Simulation summary

W₂YB₆ (#191) by GGA-PBEsol => cell volume per atom 9.4 Å³ per atom
Bi₂CaSrO₆ (#146), -1.5% biaxial strain in the (10-10) plane by revPBE0 => cell volume per atom 15.3 Å³ per atom